DFT results

At the r2SCAN meta-GGA level, La at the Σ5 (310)[001] symmetric tilt grain boundary in fcc Cu (substituting on the most compressed Cu site, one solute atom per 0.81 nm²) (remark: this method missed its lab check; the solute relaxes over 1 Å off that site) shows an energy change on moving the solute from a substitutional site in bulk Cu to the segregation site of -1.56 eV.